Task: estimate the ωB97M-V//r2SCAN+rVV10 result for HCHO on the 2×1 Si(100) surface, each dimer half OH- and half H-terminated, with the OH ends all on one side of the row (coverage 0.85 per nm², reacted: its O on 1 Si, its C on 1 Si, inserted into a surface bond, and in the surface 1 Si-Si bond opened) (remark: not checked against measurements; other products may be lower).
Answer: ΔE_ads, reactive, from the gas phase (exothermic < 0) -2.10 eV

Q: What does ωB97M-V//r2SCAN+rVV10 give for butanal adsorbed on dried amorphous SiO2, with strained, exposed Si and 1.4 free OH per nm² (coverage 0.69 per nm², reacted: its O on 1 Si, 1 of its C on 1 O, inserted into a surface bond, and in the surface 1 Si-O bond opened) (remark: the same calculation in r2SCAN+rVV10 missed its lab check; one small patch, and a learned potential made the glass; the surface is metastable, as it has a lower form; other products may be lower)?
A: The ΔE_ads, reactive, from the gas phase (exothermic < 0) is -2.49 eV.

Q: What does HSE06-D3//r2SCAN+rVV10 give for hexafluoroacetylacetone (enol) adsorbed on bare monoclinic HfO2(-111) (coverage 0.76 per nm², reacted: split into C5HO2F6 (on Hf) and H (on O), 1 O-H bond opened) (remark: not checked against measurements; other products may be lower)?
A: The ΔE_ads, reactive, from the gas phase (exothermic < 0) is -2.80 eV.